Within rev-vdW-DF2 on r2SCAN+rVV10 geometries, the reaction Si-O + HF → Si-F + H-O of one molecule with one Si-O bond in silicon oxycarbide (amorphous, 9 at% C, 0 at% H, model formula Si42C10O64) (at one 1.63 Å bond picked as typical, with the attacked Si bonded to 4 O, and the leaving O to 2 Si at an angle of 134° to the bond) (remark: barely checked against measurements; the glass is a bond-switching model; probably about 0.2 eV too low, to judge by coupled cluster on molecules; the attacked bond doesn't fully break) is found to have an E(TS) − E(free molecule) − E(empty glass) of 0.77 eV and a transition-state energy above the molecule's lowest state beside the bond of 1.05 eV.
Within HSE06-D3(BJ)//r2SCAN+rVV10, the reaction O-[C3H9Si]* + Ru(EtCp)2 → O-Ru(EtCp)* + [C3H9Si]EtCp (Ru(EtCp)2 = bis(ethylcyclopentadienyl)ruthenium) at a full inhibitor layer of (diethylamino)trimethylsilane (bound by SiMe3(NEt2) + H* → SiC3H9* + C4H11N; 2.8 per nm²) on amorphous SiO2 with 4.1 OH per 100 Å² of surface (1.45 nm² cell) (remark: not checked against measurements; a structure isn't fully relaxed; from a constrained structure, not a true saddle; one patch of a glass that a learned potential made; the slab has a lower form) is found to have a saddle-point energy relative to the isolated reactants of 2.27 eV and a barrier height measured from the adsorbed state of 2.92 eV.
The reaction O-H* + MoO2Cl2 → O-MoO2Cl* + HCl at a full inhibitor layer of ethanol (bound by EtOH + OH* → C2H5O* + H2O; 5.4 per nm²), less one molecule per cell, on amorphous Al2O3 with 7.2 OH per 100 Å² of surface (1.11 nm² cell) was studied in optB88-vdW//r2SCAN+rVV10 (remark: not checked against measurements; one patch of a glass that a learned potential made; the slab has a lower form), where its saddle-point energy relative to the isolated reactants equals -0.38 eV, its barrier height measured from the adsorbed state equals 0.65 eV, its ΔE_rxn (separated reactants → adsorbed products) equals -0.43 eV and its energy of the separated products relative to the separated reactants equals -0.36 eV.
Within r2SCAN+rVV10, the reaction Si-O + NH3 → Si-NH2 + H-O of one molecule with one Si-O bond in organosilica glass (SiCOH) with Si:CH3 = 3:2 (model composition Si27C18O45H54) (mean over 3 typical bonds) (remark: barely checked against measurements; the glass is a bond-switching model; probably about 0.2 eV too low, to judge by coupled cluster on molecules) is found to have an E(TS) − E(free molecule) − E(empty glass) of 1.66 eV and a transition-state energy above the molecule's lowest state beside the bond of 1.95 eV.
The reaction MoO2(acac)2 → C10H13MoO6* + H* (by C-H scission; MoO2(acac)2 = bis(acetylacetonato)dioxomolybdenum) at a full inhibitor layer of acetylacetone (enol) (bound by Hacac → C5H7O2* + ½ H2; 3.3 per nm²) on clean (110) facet of Mo (1.54 nm² cell) was studied in optB88-vdW//r2SCAN+rVV10 (remark: not checked against measurements; an unconfirmed saddle), where its saddle-point energy relative to the isolated reactants equals 1.21 eV, its barrier height measured from the adsorbed state equals 2.30 eV and its TS energy on the inhibited surface relative to that on the uninhibited surface, each at its best site equals 6.94 eV.
Within PBE0-D3(BJ) on r2SCAN+rVV10 geometries, the reaction Si-O + NH3 → Si-NH2 + H-O of one molecule with one Si-O bond in Si40O70 model of amorphous SiOₓ with x = 1.75 (at one 1.63 Å bond picked as typical, with the attacked Si bonded to 3 O and 1 Si, and the leaving O to 2 Si at an angle of 144° to the bond) (remark: barely checked against measurements; the glass is a bond-switching model; probably about 0.2 eV too low, to judge by coupled cluster on molecules) is found to have an E(TS) − E(free molecule) − E(empty glass) of 2.08 eV and a transition-state energy above the molecule's lowest state beside the bond of 2.58 eV.
The reaction [C5H9O2]* + Ru(EtCp)2 → EtCp* + [C5H9O2]Ru(EtCp)* (Ru(EtCp)2 = bis(ethylcyclopentadienyl)ruthenium) at a full inhibitor layer of pivalic acid (bound by tBuCOOH → C5H9O2* + ½ H2; 3.9 per nm²), less one molecule per cell, on clean (100) surface of TiN (1.78 nm² cell) was studied in r2SCAN+rVV10 (remark: not checked against measurements; a lower path may exist; a structure isn't fully relaxed; from a constrained structure, not a true saddle), where its saddle-point energy relative to the isolated reactants equals 6.71 eV.
The reaction NH2* + FC6H4NH2 → C6H5FN* + NH3 on a-Si3N4 slab terminated by NH2 (4.3 nm⁻²) and NH (4.3 nm⁻²) (1.16 nm² cell) was studied in ωB97M-V//r2SCAN+rVV10 (remark: r2SCAN+rVV10 missed its lab check on barriers; its edge-sharing tetrahedra may be unusually reactive; one patch of a glass that a learned potential made; the slab has a lower form), where its saddle-point energy relative to the isolated reactants equals 1.02 eV.